Calculated properties

crystal  symmetry  system  theory  remark  result
FeC2  Immm  -  HSE06  -  N(E) within ~0.4 eV of EF 0.039 states/eV per atom
Ba₂Zn₃CdO₆  C2, No. 5  -  PBEsol+D3(BJ)  -  ΔHf -1.87 eV per atom
ScInF4  C2/c  -  r²SCAN  -  ΔHf -3.45 eV per atom
Ag₂CdGeS₂Se₂  Fmm2, No. 42  -  r²SCAN  -  electron band mass 0.10 mₑ
Hf₄MoPd  P4/mmm, No. 123  -  PBEsol  without LO-TO splitting  maximum zone-center phonon frequency (no LO-TO splitting) 170 1/cm
KNaCdSe₂  I-4m2, No. 119  -  r²SCAN  -  mh* (harmonic average over directions) 0.577 mₑ
CdAlAsSe  R3m, No. 160  -  r²SCAN  -  unit-cell parameter a 4.120 Å; lattice parameter c 20.73 Å; ρ 4.794 g/cm³; mean nearest-neighbour (NN) spacing 2.483 Å; As–neighbour distance averaged over the 4 closest atoms 2.515 Å
Hg₂Cd₃S₂Te₃  Imm2, No. 44  on the lattice of Hg2Zn3S2Te3  HSE06  -  calculated smallest direct gap 0.797 eV